Calculations on a Mg dopant on a B site adjacent to a Mg dopant on a B site in zincblende BN (charge 0, spin 1, about C2v symmetry, nucleus: B with 4 N at 1.47 to 1.59 Å, 1.47 Å from the atom with the most spin, mean of 2 alike) with PBEsol on HSE06 geometries (remark: probably depends on the cell's size; a mean over unlike nuclei or directions; the sign means little, as η is near 1) yield an e²qQ/h for ¹¹B of 0.51 MHz.